Task: estimate the r2SCAN+D3(BJ) result for TiMoS2Te2 [P3m1].
Answer: atomic volume 22.3 A^3/atom

Q: What does PET-OMat-S (machine-learned potential) give for BaZrP2 [R-3m]?
A: The atomic volume is 25.1 A^3/atom.

Task: estimate the DFT (PBEsol) result for ordered AgCl0.75Br0.25 [I-42m] (ε_[001] = -0.75%, uniaxial).
Answer: atomic volume 26.3 A^3/atom

Task: estimate the SevenNet-0 (machine-learned potential) result for TaNbAu8 [Cmmm] (remark: doubtful: it relaxed to a cell whose proportions differ from the given one's by over 8%).
Answer: atomic volume 18.2 A^3/atom